Computed values

Calculations on O at the Σ3 (112)[1-10] symmetric tilt grain boundary in fcc Ir (interstitial, 2.76 solute atoms per nm²) with r2SCAN meta-GGA yield a min. O-Ir interatomic distance, d_min of 1.90 Å, a QTAIM (Bader) atomic charge of the O solute of -0.90 e and a segregation-induced normal expansion of the grain boundary, relative to the undecorated boundary of 0.21 Å.